First-principles data

Formula, Symmetry, System, Method, Result
Ga₂NiRhSr, "I4̄m2, #119", -, GGA-PBEsol, product of resistivity and electron mean free path in the ab plane 21.80 10⁻¹⁶ Ω m²; ρ × λ parallel to the c axis 13.36 10⁻¹⁶ Ω m²; isotropic Poisson ratio (VRH) 0.281; v_L (polycrystal) 4.347 km s⁻¹; transverse wave speed c_T in a polycrystalline solid 2.397 km s⁻¹; θ_D from the mean sound velocity 302.8 K
Al₃Sr₂Ge, "R3̄m, #166", -, GGA-PBEsol, product of resistivity and electron mean free path in the ab plane 16.47 10⁻¹⁶ Ω m²; ρ × λ parallel to the c axis 17.08 10⁻¹⁶ Ω m²; isotropic Poisson ratio (VRH) 0.197; v_L (polycrystal) 5.112 km s⁻¹; transverse wave speed c_T in a polycrystalline solid 3.140 km s⁻¹; θ_D from the mean sound velocity 366.4 K
CuAgCoTi, "P4mm, #99", at p = 8 GPa, r²SCAN, product of resistivity and electron mean free path in the ab plane 10.13 10⁻¹⁶ Ω m²; ρ × λ parallel to the c axis 12.55 10⁻¹⁶ Ω m²
In₃Au₂Sb, "R3m, #160", -, GGA-PBEsol, product of resistivity and electron mean free path in the ab plane 14.24 10⁻¹⁶ Ω m²; ρ × λ parallel to the c axis 14.07 10⁻¹⁶ Ω m²; isotropic Poisson ratio (VRH) 0.397; v_L (polycrystal) 3.143 km s⁻¹; transverse wave speed c_T in a polycrystalline solid 1.298 km s⁻¹; θ_D from the mean sound velocity 151.8 K
PdMoV₂, "P4/mmm, #123", -, r²SCAN, product of resistivity and electron mean free path in the ab plane 7.567 10⁻¹⁶ Ω m²; ρ × λ parallel to the c axis 7.842 10⁻¹⁶ Ω m²
AuMoZr₂, "P4/mmm, #123", -, r²SCAN, product of resistivity and electron mean free path in the ab plane 11.42 10⁻¹⁶ Ω m²; ρ × λ parallel to the c axis 10.42 10⁻¹⁶ Ω m²
Al3C, R-3m, -, r²SCAN, product of resistivity and electron mean free path in the ab plane 10.07 10⁻¹⁶ Ω m²; ρ × λ parallel to the c axis 14.31 10⁻¹⁶ Ω m²
TiNbC₂, "P4/mmm, #123", constrained to the ZrTiC₂ lattice, r²SCAN, product of resistivity and electron mean free path in the ab plane 10.37 10⁻¹⁶ Ω m²; ρ × λ parallel to the c axis 9.989 10⁻¹⁶ Ω m²
YSc₂, "P6/mmm, #191", -, GGA-PBEsol, product of resistivity and electron mean free path in the ab plane 11.20 10⁻¹⁶ Ω m²; ρ × λ parallel to the c axis 8.930 10⁻¹⁶ Ω m²
Al₂GaHf, "P4/mmm, #123", -, SG4, product of resistivity and electron mean free path in the ab plane 8.891 10⁻¹⁶ Ω m²; ρ × λ parallel to the c axis 8.598 10⁻¹⁶ Ω m²; isotropic Poisson ratio (VRH) 0.281; v_L (polycrystal) 4.930 km s⁻¹; transverse wave speed c_T in a polycrystalline solid 2.723 km s⁻¹; θ_D from the mean sound velocity 354.5 K
Zn₂AuSc, "I4/mmm, #139", constrained to the ScIrZn₂ lattice, GGA-PBEsol, product of resistivity and electron mean free path in the ab plane 14.66 10⁻¹⁶ Ω m²; ρ × λ parallel to the c axis 11.37 10⁻¹⁶ Ω m²
Au₂CaSi, "R3̄m, #166", -, r²SCAN, product of resistivity and electron mean free path in the ab plane 8.394 10⁻¹⁶ Ω m²; ρ × λ parallel to the c axis 55.68 10⁻¹⁶ Ω m²
RuIr, P-6m2, -, GGA-PBEsol, product of resistivity and electron mean free path in the ab plane 5.090 10⁻¹⁶ Ω m²; ρ × λ parallel to the c axis 4.843 10⁻¹⁶ Ω m²
fluorite-type PtGa2, Fm-3m, -1% uniaxial strain along [001], GGA-PBEsol, product of resistivity and electron mean free path in the ab plane 7.932 10⁻¹⁶ Ω m²; ρ × λ parallel to the c axis 8.376 10⁻¹⁶ Ω m²; energy relative to the unstrained structure 0.250 meV/atom; uniaxial stress (tension positive) -0.475 GPa
ZnPdZrHf, "P4mm, #99", -, r²SCAN, product of resistivity and electron mean free path in the ab plane 12.91 10⁻¹⁶ Ω m²; ρ × λ parallel to the c axis 11.47 10⁻¹⁶ Ω m²
NbLaGe, "P4/nmm, #129", -, GGA-PBEsol, product of resistivity and electron mean free path in the ab plane 19.20 10⁻¹⁶ Ω m²; ρ × λ parallel to the c axis 30.73 10⁻¹⁶ Ω m²; isotropic Poisson ratio (VRH) 0.396
AgO, "P4₂/mmc, #131", -, BEEF-vdW, product of resistivity and electron mean free path in the ab plane 23.09 10⁻¹⁶ Ω m²; ρ × λ parallel to the c axis 13.39 10⁻¹⁶ Ω m²
Ta, "Im3̄m, #229", under uniaxial strain of -1% in the [001] direction, BEEF-vdW, product of resistivity and electron mean free path in the ab plane 4.402 10⁻¹⁶ Ω m²; ρ × λ parallel to the c axis 4.239 10⁻¹⁶ Ω m²; energy relative to the unstrained structure 0.588 meV/atom; uniaxial stress (tension positive) -1.209 GPa
ScTe, P-6m2, -, rev-vdW-DF2, product of resistivity and electron mean free path in the ab plane 11.52 10⁻¹⁶ Ω m²; ρ × λ parallel to the c axis 13.85 10⁻¹⁶ Ω m²
InCuNi₂, "I4̄m2, #119", -, r²SCAN, product of resistivity and electron mean free path in the ab plane 10.00 10⁻¹⁶ Ω m²; ρ × λ parallel to the c axis 6.750 10⁻¹⁶ Ω m²
OsB, I41md, -, GGA-PBEsol, product of resistivity and electron mean free path in the ab plane 9.280 10⁻¹⁶ Ω m²; ρ × λ parallel to the c axis 8.452 10⁻¹⁶ Ω m²
Ru, "R3̄m, #166", -, r²SCAN, product of resistivity and electron mean free path in the ab plane 4.622 10⁻¹⁶ Ω m²; ρ × λ parallel to the c axis 8.785 10⁻¹⁶ Ω m²
Ti2ZnGa, I4/mmm, -, r²SCAN, product of resistivity and electron mean free path in the ab plane 9.360 10⁻¹⁶ Ω m²; ρ × λ parallel to the c axis 22.06 10⁻¹⁶ Ω m²
YMg₂, "P6/mmm, #191", -, r²SCAN, product of resistivity and electron mean free path in the ab plane 17.55 10⁻¹⁶ Ω m²; ρ × λ parallel to the c axis 8.796 10⁻¹⁶ Ω m²
ZnAu₂LaSi, "I4̄m2, #119", -, GGA-PBEsol, product of resistivity and electron mean free path in the ab plane 12.80 10⁻¹⁶ Ω m²; ρ × λ parallel to the c axis 23.61 10⁻¹⁶ Ω m²; isotropic Poisson ratio (VRH) 0.371; v_L (polycrystal) 3.848 km s⁻¹; transverse wave speed c_T in a polycrystalline solid 1.744 km s⁻¹; θ_D from the mean sound velocity 216.3 K
Cu₄NiRu, "P4/mmm, #123", -, GGA-PBEsol, product of resistivity and electron mean free path in the ab plane 6.282 10⁻¹⁶ Ω m²; ρ × λ parallel to the c axis 15.69 10⁻¹⁶ Ω m²; isotropic Poisson ratio (VRH) 0.343; v_L (polycrystal) 5.480 km s⁻¹; transverse wave speed c_T in a polycrystalline solid 2.680 km s⁻¹; θ_D from the mean sound velocity 396.6 K
Ga₂Ni₃Ba, "P6/mmm, #191", -, GGA-PBEsol, product of resistivity and electron mean free path in the ab plane 33.34 10⁻¹⁶ Ω m²; ρ × λ parallel to the c axis 7.895 10⁻¹⁶ Ω m²; isotropic Poisson ratio (VRH) 0.296; v_L (polycrystal) 4.653 km s⁻¹; transverse wave speed c_T in a polycrystalline solid 2.504 km s⁻¹; θ_D from the mean sound velocity 329.9 K
RhLa₂Ca₂, "P4/mmm, #123", -, GGA-PBEsol, product of resistivity and electron mean free path in the ab plane 19.93 10⁻¹⁶ Ω m²; isotropic Poisson ratio (VRH) 0.294; v_L (polycrystal) 3.729 km s⁻¹; transverse wave speed c_T in a polycrystalline solid 2.013 km s⁻¹; θ_D from the mean sound velocity 204.5 K
InAu2Al, P4/mmm, -, r²SCAN, product of resistivity and electron mean free path in the ab plane 7.800 10⁻¹⁶ Ω m²; ρ × λ parallel to the c axis 7.652 10⁻¹⁶ Ω m²
La₂PTe, "R3̄m, #166", constrained to the La₂AsTe lattice, GGA-PBEsol, product of resistivity and electron mean free path in the ab plane 20.05 10⁻¹⁶ Ω m²; ρ × λ parallel to the c axis 33.44 10⁻¹⁶ Ω m²
Sc₂SeP, "R3m, #160", -, r²SCAN, product of resistivity and electron mean free path in the ab plane 13.89 10⁻¹⁶ Ω m²; ρ × λ parallel to the c axis 85.77 10⁻¹⁶ Ω m²
fcc Pd, -, "+1.5% (111) biaxial strain, out-of-plane dimension fixed", rMS-RPBEl, product of resistivity and electron mean free path in the ab plane 4.640 10⁻¹⁶ Ω m²; ρ × λ parallel to the c axis 4.081 10⁻¹⁶ Ω m²; energy relative to the unstrained structure 8.326 meV/atom; direction-averaged in-plane stress σ_ip (positive for tension) 5.660 GPa